rearranged form of amorphous SiO2 with OH, recoil ejection of Si(OH) from the surface, kick along the outward normal to the group Si(OH) as a whole, which has 3 Si-O bonds to the surface and whose Si lies 1.69 Å below the highest atom, 1.45 nm² cell at 0 K, one trajectory after a recoil of 25.65 eV by r2SCAN molecular dynamics (remark: a learned potential made the glass) => net rise of the Si(OH) over the first 55.2 fs 3.56 angstrom, net rise of the Si(OH) over the first 66.03 fs 4.00 angstrom, net rise of the Si(OH) over the first 80.16 fs 4.54 angstrom